Simulation summary

compound & space group & theory & result \\
\hline
cesium zirconium selenide (Cs$_{4}$Zr$_{3}$Se$_{14}$) & C2/c, monoclinic & HSE & calculated direct band gap 2.30 eV; calculated E$_{g}$^SOC 2.28 eV \\
RbCaSbCl6 & P312 & HSE & calculated direct band gap 4.36 eV; calculated E$_{g}$^SOC 4.05 eV; calculated SOC-corrected minimum direct gap 4.05 eV \\
Na2BaPbO4 & I-42m & r²SCAN & calculated direct band gap 2.10 eV; calculated E$_{g}$^SOC 2.10 eV \\
lithium yttrium scandium selenide (Li$_{2}$YScSe$_{4}$) & P2/m, monoclinic & HSE & calculated direct band gap 2.23 eV; calculated E$_{g}$^SOC 2.05 eV; calculated SOC-corrected minimum direct gap 2.08 eV \\
CmAsO$_{4}$ & I4$_{1}$/a, tetragonal & HSE & calculated direct band gap 5.59 eV; calculated E$_{g}$^SOC 4.93 eV \\
KBaGdWO6 & F-43m & HSE & calculated direct band gap 3.91 eV; calculated E$_{g}$^SOC 3.85 eV \\
francium tin oxide (Fr$_{2}$SnO$_{3}$) & Cmcm, orthorhombic & HSE & calculated direct band gap 3.71 eV; calculated E$_{g}$^SOC 3.66 eV; calculated SOC-corrected minimum direct gap 3.66 eV \\
C6H4Cl2N2NiO & P2/c & r²SCAN+rVV10 & calculated direct band gap 1.74 eV \\